Calculated properties

a-InGaZnO4 (6.9 OH/nm²), reaction HfCl4 → HfCl4* (between the inhibitors) at a full inhibitor layer of (dimethylamino)trimethylsilane (bound by SiMe3(NMe2) + H* → SiC3H9* + C2H7N; 3.4 per nm²), less one molecule per cell,, 1.16 nm² surface unit cell by ωB97M-V//r2SCAN+rVV10 (remark: not checked against measurements; one patch of a glass that a learned potential made; the slab has a lower form; the top may be a constrained point on the way into the layer) → ETS relative to the separated reactants -0.36 eV, transition-state energy relative to the adsorbed state 0.21 eV
H-terminated Si(111) (initially one H per surface Si) with 0.9 H atoms per nm² replaced by F, recoil ejection of SiF from the surface, recoil group: whole SiF, direction: outward normal, Si-Si bonds to surface: 3, depth of group's Si below highest atom: 1.63 Å, cell: 1.15 nm², temperature: 0 K by DFT (r2SCAN) → mean length of its Si-Si bonds to the surface (before the kick) 2.35 Å, Si-F bond length within the group (before the kick) 1.63 Å, net charge of the group from Bader analysis before the impulse -0.21 e
Ni4 cluster adsorbed on the clean (-111) surface of monoclinic HfO2, without surface reaction by DFT (PBEsol) (remark: the same calculation in r2SCAN+rVV10 missed its lab check) → energy of the heaped or upright form less the flat-lying form -0.28 eV
α-quartz silicon(IV) oxide, complex formed by a Li interstitial and a substitutional C impurity at the Si site, charge +1, atom: Li with 4 O at 1.95 to 2.03 Å and 1 C at 2.50 Å, part of the defect by PBEsol ΔSCF on r2SCAN geometries (remark: such values missed their lab check, which had only other elements) → Li 1s binding energy minus that of interstitial lithium in charge state +1 0.05 eV
the reaction CH3CH2CH2CH2* → CH3CH2CH2CH* + H* on Ru(0001) by harmonic transition-state theory on r2SCAN+rVV10//rev-vdW-DF2 (remark: the same calculation in rev-vdW-DF2 missed its lab check on barriers) → log10 of the forward rate constant in s⁻¹ at 200 °C 11.8, log10 of the forward rate constant in s⁻¹ at 300 °C 12.0, log10 of the forward rate constant in s⁻¹ at 400 °C 12.1, log10 of the reverse rate constant in s⁻¹ at 300 °C, per site at unit coverages 7.3
Pt monomer at a close-packed step on Cu(100) by transition-state theory on PBEsol with r2SCAN+rVV10's prefactor (remark: the same calculation in r2SCAN+rVV10 missed its lab check on barriers) → single-path rate of adatom descent at the step via the hopping mechanism at 25 °C 4.1e-15 s⁻¹, single-path rate of adatom descent at the step via the hopping mechanism at 100 °C 1e-09 s⁻¹, single-path rate of adatom descent at the step via the hopping mechanism at 250 °C 0.0014 s⁻¹, single-path rate of adatom descent at the step via the hopping mechanism at 400 °C 3.5 s⁻¹
breakdown of Mo(CH2CHCHCH2)2(CH2CHCCH2) already adsorbed on molybdenum (110) into Mo(CH2CHCHCH2)2* and CH2CHCCH2* by optB88-vdW//rev-vdW-DF2 (remark: this method puts whole depositions too far uphill) → surface reaction energy ΔE, each adsorbate in its own cell -0.93 eV
reaction RuO4* → RuO3* + O* on Al-terminated RuAl(100) precovered with 16.7 O per nm², 1.07 nm² surface supercell by rev-vdW-DF2 (remark: the layer has a lower arrangement that the search missed; the surface itself rearranges; the layer rearranges into a lower form than its reference; a reactant or product has no intact minimum) → Ru-O bond length in the transition state (breaking bond) 2.51 angstrom, rigid-slab imaginary frequency at the first-order saddle point, given as a positive number 126 cm-1, q_Bader(ads) at the TS -2.41 e